F adsorbed on clean Au(111), coverage 3.4 nm⁻² (cell area 0.87 nm²) was studied in r2SCAN+rVV10 (remark: from a provisional projection), where its average ICOHP(F–Au) (added F at fcc site, bound to 3 Au) equals -0.78 eV and its average ICOBI(F–Au) (added F at fcc site, bound to 3 Au) equals 0.11.